Task: estimate the r2SCAN+rVV10 result for MnPtSe4 (space group C2/m).
Answer: elastic tensor component C44 29.6 GPa, elastic tensor component C55 17.8 GPa, elastic tensor component C66 31.6 GPa, elastic tensor component C15 -13.0 GPa, elastic tensor component C25 -10.4 GPa and elastic tensor component C35 -27.1 GPa

Task: estimate the r2SCAN result for Y6RhAl2 (space group P-62m).
Answer: elastic tensor component C11 85.7 GPa, elastic tensor component C12 36.4 GPa, elastic tensor component C13 47.7 GPa, elastic tensor component C33 83.4 GPa and elastic tensor component C44 33.7 GPa

Q: What does r2SCAN give for Ba2RuO5 (space group I4mm)?
A: The elastic tensor component C11 is 107 GPa, the elastic tensor component C12 is 46.0 GPa, the elastic tensor component C13 is 31.7 GPa, the elastic tensor component C33 is 73.4 GPa, the elastic tensor component C44 is 17.2 GPa and the elastic tensor component C66 is 21.3 GPa.

Task: estimate the r2SCAN result for SmFeSi (space group P4/nmm).
Answer: elastic tensor component C11 152 GPa, elastic tensor component C12 42.5 GPa, elastic tensor component C13 66.9 GPa, elastic tensor component C33 115 GPa, elastic tensor component C44 39.7 GPa and elastic tensor component C66 74.0 GPa

Q: What does r2SCAN+rVV10 give for La4BiSb2Se (space group P2/m)?
A: The elastic tensor component C11 is 103 GPa, the elastic tensor component C12 is 31.4 GPa, the elastic tensor component C13 is 45.6 GPa, the elastic tensor component C22 is 103 GPa, the elastic tensor component C23 is 45.6 GPa and the elastic tensor component C33 is 87.7 GPa.

Task: estimate the r2SCAN result for PtSnS (space group Pca2_1).
Answer: elastic tensor component C11 238 GPa, elastic tensor component C12 70.8 GPa, elastic tensor component C13 67.9 GPa, elastic tensor component C22 248 GPa, elastic tensor component C23 66.7 GPa and elastic tensor component C33 239 GPa

Q: What does r2SCAN give for Ca3Ga2 (space group C2/c)?
A: The elastic tensor component C46 is 4.1 GPa.

Task: estimate the r2SCAN+rVV10 result for La4YSe5 (space group I4/m).
Answer: elastic tensor component C11 168 GPa, elastic tensor component C12 45.8 GPa, elastic tensor component C13 20.4 GPa, elastic tensor component C33 190 GPa, elastic tensor component C44 16.8 GPa and elastic tensor component C66 41.4 GPa

Q: What does r2SCAN+rVV10 give for BaAg2GaSe4 (space group I222)?
A: The elastic tensor component C11 is 102 GPa, the elastic tensor component C12 is 52.0 GPa, the elastic tensor component C13 is 31.3 GPa, the elastic tensor component C22 is 81.6 GPa, the elastic tensor component C23 is 28.0 GPa and the elastic tensor component C33 is 58.5 GPa.

Q: What does r2SCAN give for Cu3Zn4Al (space group C2/m)?
A: The elastic tensor component C11 is 220 GPa, the elastic tensor component C12 is 95.7 GPa, the elastic tensor component C13 is 66.5 GPa, the elastic tensor component C22 is 139 GPa, the elastic tensor component C23 is 142 GPa and the elastic tensor component C33 is 151 GPa.

Q: What does r2SCAN give for ZrTi2Ga2 (space group P4/mbm)?
A: The elastic tensor component C11 is 219 GPa, the elastic tensor component C12 is 60.1 GPa, the elastic tensor component C13 is 81.8 GPa, the elastic tensor component C33 is 146 GPa, the elastic tensor component C44 is 91.4 GPa and the elastic tensor component C66 is 69.8 GPa.

Q: What does r2SCAN give for AuSn4 (space group I41/a) (remark: elastically unstable)?
A: The elastic tensor component C11 is 50.7 GPa, the elastic tensor component C12 is 52.0 GPa, the elastic tensor component C13 is 43.5 GPa, the elastic tensor component C33 is 81.4 GPa, the elastic tensor component C44 is -8.5 GPa and the elastic tensor component C66 is 6.0 GPa.